Calculated properties

HSE predicts that monoclinic Zn2YSi2 [C2/m] has a calculated bandgap energy of 0.00 eV.

PET-OMat-S (machine-learned potential) predicts that tetragonal IrYP2 [I-4m2] (remark: without LO-TO splitting) has a highest optical phonon frequency at Γ of 361 1/cm.